First-principles data

Pca2₁ Hf₀.₅Zr₀.₅O₂ with Zn on 6.25% and W on 6.25% of the cation sites, stress-free, one quasi-random Hf14Zr14Zn2W2O64 cell, single domain, axis 1 the long one and 3 along the polarization as counted from fluorite by DFT (PBEsol) (remark: not checked against measurements) -> stiffness tensor element c44 77 GPa, stiffness tensor element c55 77 GPa, stiffness tensor element c66 103 GPa
ordered Hf₀.₅Zr₀.₅O₂ (Pc, #7), complex of a substitutional N impurity at the O site and a substitutional Sr impurity at the Hf site, polar orthorhombic phase, Hf and Zr in alternate (001) planes, charge 0, spin 1/2, on the O site with 2 Hf and 1 Zr at a mean 2.11 Å, about C1 symmetry, nucleus: Zr with 6 O at 1.99 to 2.26 Å and 1 N at 2.19 Å, 2.19 Å from the atom with the most spin by HSE06 hybrid DFT (remark: the isotropic part is numerically unsure by about 3 MHz; the isotropic part lacks core polarization) -> ⁹¹Zr hyperfine interaction tensor eigenvalue closest to zero 7.80 MHz, intermediate-magnitude principal value of the ⁹¹Zr hyperfine tensor 8.33 MHz, ⁹¹Zr principal hyperfine coupling constant of largest magnitude 9.75 MHz
MoSi₂(112) surface reaction SiCl₄* → SiCl₃* + Cl* (tetragonal structure, Si-terminated slab, 8.1 at./nm² of preadsorbed Cl), 1.24 nm² cell by rev-vdW-DF2 (remark: this method missed its lab check on clean surfaces' barriers; the surface itself rearranges; the layer has a lower arrangement that the search missed; the saddle has no imaginary mode on a rigid slab; the layer rearranges into a higher form than its reference, and a lower one may exist; may include a further rebuilding of the surface; the saddle is mainly another motion than the bond's breaking) -> activation barrier relative to the adsorbed reactant 2.48 eV
SiHCl₃(ads) → SiHCl₂(ads) + Cl(ads) on iPr-amd-precovered (1.3 nm⁻²) Ni/Si-terminated NiSi(111), 1.54 nm² cell, iPr-amd: N,N'-diisopropylacetamidinate by optB88-vdW//rev-vdW-DF2 (remark: the same calculation in rev-vdW-DF2 missed its lab check on clean surfaces' barriers; a lower path, on which other bonds change too, may exist) -> activation barrier relative to the adsorbed reactant 1.20 eV, Ea,rev (from separately adsorbed products) 2.48 eV, ETS relative to the gas-phase reactant 0.55 eV
SiO₂(101) (α-cristobalite, 4.9 single silanols/nm²), band of the antisymmetric C-H stretch of CH2 bonded to two C (mixed with the C-H stretch of CH bonded to two C and Ir; 3 modes per cell) at the reacting site after the step O-H* + Ir(EtCp)(cod) → O-Ir(cod)* + EtCpH (cod = 1,5-cyclooctadiene), 1.6 nm² cell by DFT (PBEsol) (remark: not checked against measurements; another conformer than in r2SCAN+rVV10; the product may have lower forms; rough, from few k-points) -> absolute IR intensity A per cell (E ∥ surface, both directions summed) 76 km/mol
AlSb (F-43m), I on Sb's site by r2SCAN+rVV10 with HSE06 band edges (remark: a further charge may be stable) -> most positive stable charge state 2 e, lower limit of the stable charge states 0.00 e
TaN (WC-type), (11-22) twin boundary, Al on Ta site, one solute atom per 0.84 nm² by RPBE (remark: not checked against measurements; the solute relaxes over 1 Å off that site) -> lowest segregation energy, referenced to a substitutional site in bulk TaN (negative values favour segregation) -1.58 eV
a single W adatom on Ti(0001) under 1.5% of biaxial compression by RPBE (remark: the same calculation in r2SCAN+rVV10 missed its lab check on metal adatoms; functionals disagree on its spin) -> ΔE_ads from the free atom (negative = exothermic) -5.441 eV
zincblende zinc sulphide (F-43m, #216), complex of a substitutional Cl impurity at the S site and a missing Zn atom, in its lowest form at each charge by HSE06 hybrid DFT (remark: not checked against measurements) -> formation energy relative to the unstrained crystal at -1.5% hydrostatic volume strain, charge -1, Fermi energy at the valence band edge -37 meV, formation energy relative to the unstrained crystal at +1.5% hydrostatic volume strain, charge -1, Fermi energy at the valence band edge 20 meV, change in defect formation energy at -2% biaxial strain in the (001) plane for charge state -1, with the Fermi level at the VBM -115 meV, change in defect formation energy at +2% biaxial strain in the (001) plane for charge state -1, with the Fermi level at the VBM -88 meV, formation energy change ΔE_form at the VBM for defect charge -1 (uniaxial stress ∥ [110], -1% strain) -53 meV, formation energy change ΔE_form at the VBM for defect charge -1 (uniaxial stress ∥ [110], +1% strain) -20 meV
amorphous ternary oxide containing indium and gallium in a mole ratio of 2 to 1, O atom (neighbours In at 2.02 Å (which has 6 O), In at 2.07 Å (5 O), In at 2.14 Å (6 O)), defect-free, quenched sample 2, 1 eV broadening, energy scale calibrated to ZnO's measured peak by LAK with a full core hole on r2SCAN geometries (remark: not checked against measurements; a learned potential made the glass) -> maximum cross-section σ_max of the 1st of 3 O K-edge absorption peaks 1.21 Mb, peak absorption cross section at the oxygen K edge (2nd peak out of 3) 0.68 Mb, absolute height of the 3rd of 3 oxygen K-edge absorption peaks 0.60 Mb
Si dangling bond (backed by two C and one N) with added SH near the interface of nitrided SiO2 on 4H-SiC(11-20), 0.7 Å into the 4H-SiC from interface 2 by HSE06 hybrid DFT (remark: one site in one model; the site was built around H, so may be tight; a lower structure may be missing; not checked against measurements) -> passivation reaction energy (negative if exothermic) exchanging atoms with orthorhombic S8 and H2 molecules (Fermi level at mid-gap of 4H-SiC) -1.29 eV, H₂S-based passivation reaction energy with 1/2 H₂ by-product (negative if exothermic), Fermi energy at mid-gap of 4H-SiC -0.86 eV
luzonite-type Ga₀.₇₅Al₀.₂₅As, Ni interstitial defect, an ordered alloy by HSE06 hybrid DFT (remark: a lower state may be missing; this method missed its lab check on levels) -> emission linewidth at 300 K for electron capture by the +1 charge state 0.24 eV